DFT results

According to r2SCAN+rVV10, triclinic As7B55BeSi7 [P1] has a calculated band gap of 1.58 eV. At the DD-RSH-CAM with spin-orbit coupling level, monoclinic mercury(II) metavanadate [C2/m] shows a calculated band gap of 4.09 eV. According to HSE06, rhombohedral Ca2O8Sn3 [R-3m] has a calculated band gap of 4.17 eV. At the HSE06 level, orthorhombic rubidium germanium iodide [Pna21] shows a calculated band gap of 1.96 eV. At the r2SCAN+rVV10 level, cubic Na2PdSn [F-43m] shows a calculated band gap of 0.00 eV. At the PBEsol level, orthorhombic Al5CuTi2 [Pmmm] shows a calculated band gap of 0.00 eV. At the r2SCAN+rVV10 level, monoclinic Cd2Ni3O8 [C2/m] shows a calculated band gap of 0.82 eV. At the r2SCAN level, cubic AgDy2Ir [Fm-3m] (remark: 4f levels left out) shows a calculated band gap of 0.00 eV. According to r2SCAN+rVV10, rhombohedral AsGa2La2 [R-3m] has a calculated band gap of 0.00 eV. At the HSE06 level, monoclinic AlMg2N4Ta [Pc] shows a calculated band gap of 4.68 eV. According to DD-r2SCANH with spin-orbit coupling, tetragonal AlCuP4Si2 [I-4] has a calculated band gap of 1.67 eV. According to HSE06, orthorhombic CdCuMnO6Pt [Pmma] has a calculated band gap of 1.32 eV. At the r2SCAN level, tetragonal ZnZr2 [I4/mmm] shows a calculated band gap of 0.00 eV. According to r2SCAN+U, triclinic Ni9O10Zn [P-1] has a calculated band gap of 3.04 eV. At the r2SCAN level, monoclinic MgN6Zr4 [C2/m] shows a calculated band gap of 1.06 eV. At the r2SCAN level, orthorhombic Ge3MnO8 [Immm] shows a calculated band gap of 1.38 eV.